Calculated properties

1. niobium(III) nitride (P-6m2), beryllium diffusion via vacancies, on N's site, paired with a vacancy of N: RPBE on r²SCAN geometries (remark: the same calculation in r2SCAN missed its lab check) Q at fixed vacancy concentration 2.49 eV
2. nickel disilicide (Fm-3m), scandium diffusion via vacancies, starting from Sc on Ni's site and a vacancy of Ni, whose lowest pair has Sc moved to Si's site: PBEsol on r²SCAN geometries (remark: the same calculation in r2SCAN missed its lab check; an upper bound) Q at fixed vacancy concentration 1.35 eV
3. molybdenum hemicarbide (Pbcn), bismuth diffusion via vacancies, on Mo's site, paired with a vacancy of Mo, axes a < c < b: RPBE on r²SCAN geometries (remark: the same calculation in r2SCAN missed its lab check) Q at fixed vacancy concentration 1.98 eV
4. gold dialuminide (Fm-3m), potassium diffusion via vacancies, on Al's site, paired with a vacancy of Al: r2SCAN (remark: this method missed its lab check; may not be converged with the cell's size) Q at fixed vacancy concentration -0.17 eV